| compound | system | functional | remark | solution energy (taking up monoclinic ZrO2 and giving off rutile TiO2) [eV per Zr] | magnitude of the change on doping in the vacuum-level step [eV] |
|---|---|---|---|---|---|
| free-standing (101)-oriented anatase TiO2 film (I41/amd, 6 cation layers thick) | 2×1 lateral cell (39 Å²), no adsorbates, 1 substitutional Zr at Ti sites, dopants in the film centre | r2SCAN on r2SCAN+rVV10 geometries | not checked against measurements | 0.612 | 0.07 |